Simulation summary

Al2SbAs in R3m, -2.4% biaxial strain in the (0001) plane by DFT (PBE) → lattice parameter a 4.129 angstrom, unit cell dimension c 21.02 angstrom, crystal density 4.022 g/cm3, ⟨dNN⟩ 2.521 angstrom, minimum distance from Al to its nearest neighbors 2.483 angstrom, longest Al bond length in the first coordination shell 2.684 angstrom